{"formula": "AlB2N3", "sg": "#119", "case": "+2.25% biaxial strain in the (110) plane", "xc": "SevenNet-0 (machine-learned potential)", "total energy per atom referenced to zero strain [meV/atom]": 10.42, "average in-plane stress (tensile positive) [GPa]": 9.896}
{"formula": "MgCd3S4", "sg": "#156", "case": "-1.5% uniaxial strain along [0001]", "xc": "GGA-PBEsol", "remark": "without LO-TO splitting", "highest Γ-point phonon frequency [cm^-1]": 356}
{"formula": "PtAg2Cu3", "sg": "#187", "xc": "HSE", "C33 [GPa]": 207.5, "C44 [GPa]": 28.73, "ν_VRH": 0.343, "longitudinal sound velocity vl (polycrystalline) [km s⁻¹]": 4.072, "S-wave velocity of the polycrystalline material [km s⁻¹]": 1.993, "Debye temperature ΘD from the average sound velocity [K]": 272.8}
{"formula": "AgBi3S6", "sg": "#2", "case": "-0.8% uniaxial strain along [010]", "xc": "optPBE-vdW", "V/N [Å³ per atom]": 25.5}